optB86b-vdW run on Nb2CuC MAX phase, neutral V_C, 32-atom cell, from the pure elements (remark: doubtful: it includes the strain energy of another functional's geometry) finished: defect formation enthalpy ΔHf = 2.27 eV
HSE run on Nb3V5 [Cmmm] finished: calculated electronic band gap = 0.00 eV
r²SCAN+rVV10 run on Fe5CoPt4 [Pmmm], Pd_Co, 1 in 4 (remark: doubtful: it includes the strain energy of another functional's geometry) finished: ΔE_sub = -0.33 eV
r²SCAN+SOC run on Zr6AuSn [Pm-3], Sb_Sn, 1 in 4 finished: density of electronic states g(E) within roughly 0.4 eV on either side of the Fermi level = 0.790 states/eV per atom
BEEF-vdW run on TiPtO4 [I41md], (110) surface, 13.8 Å film finished: E_vac − E_CBM = 6.79 eV
HSE run on PdNi5Se8 [F-43m] finished: calculated electronic band gap = 0.00 eV
HISS+SOC run on KCaBrI2 (100) [P2_1/m], 17.5 Å film finished: calculated Eg (direct) = 5.244 eV
r²SCAN run on Zr4IrPt (101) [P4/mcc], 6.3 Å film finished: ⟨dNN⟩ = 2.681 Å, height difference between the highest and lowest nuclei in the film = 4.777 Å, shortest nearest-neighbor distance = 2.648 Å
GGA-PBEsol run on MgCoAs (010) [Pnma], 7.9 Å film finished: surface energy γ = 1.24 J/m2
GGA-PBEsol run on Ta3Ni4 [I4/mmm] finished: density of electronic states g(E) within roughly 0.2 eV on either side of the Fermi level = 0.514 states/eV per atom, G_VRH = 87.76 GPa, VRH Young's modulus = 233.9 GPa, elastic stiffness coefficient c11 = 300.2 GPa, elastic stiffness coefficient c12 = 215.6 GPa, elastic stiffness coefficient c13 = 173.5 GPa
r²SCAN+rVV10 run on SbP [P-1], neutral P_Sb, 36-atom cell, P-rich (remark: doubtful: it includes the strain energy of another functional's geometry) finished: defect formation enthalpy ΔHf = 0.26 eV
r²SCAN+SOC run on IrRh5Al6 [C2/m] finished: density of electronic states g(E) within roughly 0.4 eV on either side of the Fermi level = 0.312 states/eV per atom
MACE-MPA-0 (machine-learned potential) run on PdNi5 (11-20) [P-6m2], 3.8 Å film finished: surface energy γ = 1.98 J/m2
r²SCAN run on Ti4C2SnPb [P2/m] finished: V/N = 15.4 Å^3/atom
r²SCAN run on SrGd2Al2O7 [I4/mmm], neutral Gd vacancy, 48-atom cell, from the pure elements finished: defect formation enthalpy ΔHf = 13.02 eV
GGA-PBEsol run on K2AgNiBr6 (10-10) [R-3], 6.3 Å film finished: valence band maximum below the vacuum level = 5.94 eV
MACE-MPA-0 (machine-learned potential) run on Ag2Nb3Se6Te [Amm2], (010) surface, 10.2 Å film finished: surface energy γ = 0.66 J/m2
PBEsol+SOC run on Ti3In2, thin film exposing the (10-11) face, about 8 Å thick ({411} on the underlying cubic axes), with Cd for the outermost In finished: electron work function = 4.13 eV
HISS+SOC run on Sc4Pt2CuCd [C2/m] finished: density of electronic states g(E) within roughly 0.4 eV on either side of the Fermi level = 0.426 states/eV per atom
GGA-PBEsol run on HgWO4 [C2/c], Al_Hg, 1 in 4 finished: ΔE_sub = -3.98 eV
HISS run on L12 VCo3, Pd_V, 1 in 8 finished: density of electronic states g(E) within roughly 0.4 eV on either side of the Fermi level = 0.358 states/eV per atom
r²SCAN run on Rh9BiP5 [P1], middle pair (remark: doubtful: it includes the strain energy of another functional's geometry) finished: pair interaction energy (negative = attractive) = 0.539 eV
r²SCAN run on Pt8GaCu7 [C2/m], close pair finished: density of electronic states g(E) within roughly 0.4 eV on either side of the Fermi level = 0.448 states/eV per atom
optB88-vdW run on Hf2PdAg3 [P4mm], neutral V_Hf (next to 9 Ag and 1 Pd), 24-atom cell, from the pure elements (remark: doubtful: it includes the strain energy of another functional's geometry) finished: defect formation enthalpy ΔHf = 1.11 eV